Within r2SCAN meta-GGA, an O atom (bonded to 2 In and 2 Ga; 3.90 Å from the defect) at an O vacancy (charge 0; the missing O was bonded to 3 In; nearest metals In at 1.9 Å, In at 1.9 Å, In at 2.5 Å, In at 3.0 Å and Ga at 3.4 Å) in non-crystalline In–Ga–Zn oxide with [In]:[Ga]:[Zn] = 3:2:1 (remark: not checked against measurements; a learned potential made the glass; with the core hole its sign may differ) is found to have a ΔE_B(O 1s, initial state) with respect to the pristine-film O average of 0.28 eV and a defect-induced initial-state shift in the O 1s binding energy of the same atom of -0.01 eV.
Within HISS, an As dangling bond (backed by one As, one Ga and one In) near the interface of Al2O3 on As-terminated In0.5Ga0.5As(001) (1.4 Å into the In0.5Ga0.5As from interface 2, the lower As-terminated (001) face of In0.5Ga0.5As against Al2O3, total charge 0, reaction: among the atoms of As• + H2S, a step that forms As-S) (remark: one path at one site in one model; a more direct path may be much lower; a doubtful saddle; no saddle lies above both ends; not checked against measurements) is found to have a reverse reaction barrier of 0.28 eV.
Within r²SCAN + T-matrix and Boltzmann transport, Cd_Si in 4H-SiC [#186] (4H polytype, hexagonal silicon site, q = +1, 3 unpaired spins, without phonon-carrier scattering, defect density 1e20 cm⁻³, orientation-averaged) (remark: this method missed its lab check on dopants that give free carriers; the defect's scattering is probably a little low; leaves out scattering by the defect's spin or reorientation) is found to have a lattice contribution to the thermal conductivity at 200 K of 228 W/m·K, a lattice contribution to the thermal conductivity at 400 K of 121 W/m·K and a lattice contribution to the thermal conductivity at 600 K of 86.8 W/m·K.
Within r2SCAN meta-GGA, α-Ga2O3 (R-3c) with H/(H+O) = 2.08% (1.3×10²¹ cm⁻³) (periodic dopants in the neutral charge state, lattice vectors of the r2SCAN-relaxed undoped host, spin-orbit effects omitted) (remark: not checked against measurements) is found to have a fraction of spectral weight remaining in the unfolded band at the Fermi surface (FS) of 63 %, a proportion of the band's wavefunction weight on H sites at E = E_F of 0.7 % and a projection of the pristine host band onto the atom the dopant replaces, at the Fermi surface of 1.0 %.
La on Hf's site next to interstitial H in HfSiO4 [I41/amd] (charge -1, spin 1/2, about C1 symmetry, nucleus: Hf with 8 O at 2.10 to 2.40 Å, 4.07 Å from the atom with the most spin) was studied in DD-PBE0 on HSE06 geometries (remark: this charge is never the stable one), where its atomic spin population (Voronoi partitioning) equals 0.010 electrons.
Within r²SCAN+rVV10, Pca2₁ HfO2:N (3.12% anion-site substitution, 1.56% of O sites vacant for charge compensation) ((001)-oriented layer strained -2% along both in-plane axes, Hf32O61N2 cell) (remark: not checked against measurements) is found to have a unit-cell edge length a of 5.123 Å, a unit-cell edge b of 4.919 Å and a unit-cell parameter c of 5.130 Å.
Within r²SCAN+rVV10 on rescaled r²SCAN geometries, H trapped at a vacancy of Ti in Ti3SiC2 [P63/mmc] (the lowest of the inequivalent Ti sites, H next to 3 Ti, one Si atom moved from its own site to a site of Ti, including the vacancy's formation, H taken from H2 gas, removed Ti referred to the pure element) (remark: not checked against measurements) is found to have an E_sol (no ZPE) of 4.08 eV and an energy of dissolution (r2SCAN ZPVE included) of 4.15 eV.
the reaction HI* → H* + I* on Ru(0001) precovered with 1.9 (Cp) per nm² (slab cell with a surface area of 1.59 nm²) was studied in harmonic transition-state theory on rev-vdW-DF2 (remark: this method missed its lab check on clean surfaces' barriers), where its log10 of the rate constant of the forward reaction in s⁻¹ at 200 °C equals 10.7, its log10 of the rate constant of the forward reaction in s⁻¹ at 300 °C equals 11.1, its log10 of the rate constant of the forward reaction in s⁻¹ at 400 °C equals 11.3 and its log10 of the reverse rate constant in s⁻¹ at 300 °C, per site at unit coverages equals -8.1.
The reaction Zn-O + HF → Zn-F + H-O of one molecule with one Zn-O bond in amorphous ZnSnO3 (mean over 3 typical bonds) was studied in PBE0-D3(BJ) on r²SCAN+rVV10 geometries (remark: the same calculation in r2SCAN+rVV10 missed its lab check on reaction energies; a learned potential made the glass; the search is unsure in glasses with a metal; many such bonds gave no path; at some sites the attacked bond doesn't fully break; at some sites it includes a lasting rearrangement of the glass), where its energy of the product minus that of the free molecule plus the empty glass equals 0.03 eV.
Within r2SCAN meta-GGA, Cl substituting for Al at the coincidence θ-CuAl2–TaN interface (Al-terminated CuAl2(001), N-terminated WC-type TaN(0001)) (area per solute 1.08 nm², supercell with 3:15 surface cells, rotation angle 15°, in-plane strains in TaN of 0.1% and -3.7%) (remark: this method missed its lab check; an idealized interface, with no sites tried inside the TaN; may depend strongly on the coverage; a lower, rearranged form isn't counted; the conductor would break within itself first; the fracture surfaces are metastable) is found to have an effect of solute on work of separation, per solute atom, Rice-Wang (positive = cohesion-enhancing, negative = embrittling), CuAl2-side fracture surface carrying the solute of -2.16 eV and a shift in the work of separation per unit interface area due to segregation, for cleavage leaving the solute on CuAl2 of -0.32 J/m2.
Within optB88-vdW//rev-vdW-DF2, the reaction Cu(hfac)2(g) + 2 Al(CH3)3(g) + 21/2 H2(g) → CuAl(s) + Al(hfac)(CH3)2(g) + CH3CCH(g) + C2H4(g) + 4 CH4(g) + 2 H2O(g) + 6 HF(g) (hfac: hexafluoroacetylacetonate) (remark: this method missed its lab check, putting depositions too far uphill) is found to have a ΔE_elec of reaction of -8.29 eV, a Δ_rG at 200 °C, p_i = 1 bar for every gas of -8.54 eV, a Δ_rG at 300 °C, p_i = 1 bar for every gas of -8.90 eV and a Δ_rG at 400 °C, p_i = 1 bar for every gas of -9.22 eV.
a single magnesium adatom supported on monolayer PtSe2 in the 1T phase was studied in transition-state theory on rev-vdW-DF2 with r²SCAN+rVV10's prefactor (remark: the same calculation in r2SCAN+rVV10 missed its lab check on barriers), where its per-path rate constant for hopping in the lowest-barrier direction at 25 °C equals 1.9e+09 s⁻¹, its per-path rate constant for hopping in the lowest-barrier direction at 100 °C equals 9.8e+09 s⁻¹, its per-path rate constant for hopping in the lowest-barrier direction at 250 °C equals 6.3e+10 s⁻¹ and its per-path rate constant for hopping in the lowest-barrier direction at 400 °C equals 1.8e+11 s⁻¹.